Computed values

Task: estimate the HSE06+D3(BJ) result for LaAuO2 (R-3m) (at 10 GPa).
Answer: calculated E_gap 3.67 eV

Task: estimate the DFT-PBEsol result for Pb3SSeTe (P3m1).
Answer: K0 52 GPa

Task: estimate the HSE06@PBE result for ordered Ga0.2Al0.8N (Imm2).
Answer: calculated Eg^dir 4.470 eV

Q: What does DFT-PBEsol give for PbSO3 (P21/m)?
A: The calculated E_gap is 3.26 eV.

Task: estimate the DFT-r2SCAN result for stannite CdCu2Se4Sn (I-42m) (biaxially strained by -1.6% in the (001) plane) (remark: without LO-TO splitting).
Answer: highest optical phonon frequency at Γ 232 cm^-1

Task: estimate the HSEsol result for ordered In0.25Ga0.75P0.75As0.25 (Amm2).
Answer: calculated E_gap 1.65 eV

Task: estimate the PET-OMat-S (machine-learned potential) result for AgF6MnRb2 (Fm-3m) (uniaxial strain ε = +1.6% along [111]).
Answer: total energy per atom referenced to zero strain 0.552 meV per atom and uniaxial stress (tension positive) 0.646 GPa

Task: estimate the DFT-r2SCAN result for a freestanding sheet of BrMoTe4 (ΔL/L0 = +2% along the in-plane direction orthogonal to a shortest lattice vector, other dimensions clamped).
Answer: conduction band minimum below the vacuum level 3.98 eV

Task: estimate the DFT-PBE result for ordered Ca0.5Sr0.5TiO3 (Amm2).
Answer: min. optical phonon freq. at Γ (imag. as negative) 77.03 cm^-1, direction-averaged optical dielectric constant 5.443 and long-wavelength refractive index n∞ averaged over polarisation directions 2.333

Q: What does DFT-PBEsol give for ordered InAs0.5Sb0.5 (P-4m2)?
A: The atomic volume is 31.3 A^3/atom.

Q: What does MACE-MPA-0 (machine-learned potential) give for ordered TiSi0.5Ge0.5 (C2/m) (biaxially strained by -1.2% in the (010) plane)?
A: The total energy per atom referenced to zero strain is 2.447 meV per atom and the average of the two in-plane principal stresses (tension taken as positive) is -2.177 GPa.

Task: estimate the DFT-PBEsol result for rock-salt CsBr (Fm-3m).
Answer: ε(0) 5.8
As measured, CsBr (B2, Pm-3m) has a static permittivity of 6.5 (at 0.97 MHz).